Within GGA-PBE, a 2D sheet of MoO3 (molybdenum trioxide) (ε_biax = -0.75% in plane) is found to have an electron band mass of 0.62 m_e. AlGaO3 (space group Cm, no. 8) ((001)-plane biaxial strain: -1.6%) was studied in GGA-PBE, where its electron band mass equals 0.32 m_e.